We ran r2SCAN on ordered Ba₀.₅Sr₀.₅Sn₃ [P-6m2, No. 187] and found that its Ba 5d PDOS at EF (states/eV/Ba atom) is 0.27, its Sr 4d PDOS at EF (states/eV/Sr atom) is 0.26, its Sn 5s PDOS at EF (states/eV/Sn atom) is 0.057 and its Sn 5p PDOS at EF (states/eV/Sn atom) is 0.33.

We ran r2SCAN on BaMgRhGa2 [P4/mmm] and found that its mean Bader basin volume V_Bader of Ba is 29.2 Å^3, its mean Bader basin volume V_Bader of Mg is 9.6 Å^3, its mean Bader basin volume V_Bader of Rh is 31.6 Å^3 and its mean Bader basin volume V_Bader of Ga is 23.6 Å^3.

We ran r2SCAN on La₃Pd₂In₃ [C2/m, No. 12] and found that its bare intraband plasma frequency ħω_p is 2.36 eV, its minimum unscreened ħω_p over polarizations is 2.04 eV, its lowest-energy plasmon is 11.56 eV, its plasmonic quality factor −ε1/ε2 at 633 nm is 0.28, its fraction of incident sunlight absorbed by an opaque specimen is 42 % and its visible light transmittance of a 10 nm film is 29 %.

When NiMn2O4 (phase not stated) is measured, the saturation moment per atom is 0.25 μB (4.2 K, cation distribution parameter y = 0.93). When NiMn₂O₄ [P1, No. 1] is calculated with r2SCAN+U, the net spin moment is 0.86 μB/atom.

When SrTiTeO₆ [P312, No. 149] is calculated with r2SCAN, the magnitude of the O quadrupole coupling constant is 5.61 MHz and the maximum oxygen nuclear quadrupole resonance (NQR) frequency is 1.67 MHz.

When Zr₄InC₂Sb [P-6m2, No. 187] is calculated with r2SCAN, the Vzz(In) is -27.2 ×10²¹ V/m², the EFG asymmetry (In) is 0.00, the magnitude of the In quadrupole coupling constant is 508 MHz, the maximum indium nuclear quadrupole resonance (NQR) frequency is 84.6 MHz, the Vzz(C) is 0.13 ×10²¹ V/m² and the EFG asymmetry (C) is 0.00.

We ran r2SCAN+U on CrV₂O₅ [Cc, No. 9] and found that its Vzz(Cr) is 1.33 ×10²¹ V/m², its EFG asymmetry (Cr) is 0.88, its magnitude of the Cr quadrupole coupling constant is 4.81 MHz and its maximum chromium nuclear quadrupole resonance (NQR) frequency is 2.70 MHz.

When Ba₂Ti₃Ir₄O₁₈ [P2₁/c, No. 14] is calculated with r2SCAN, the heat of formation is -2.07 eV per atom.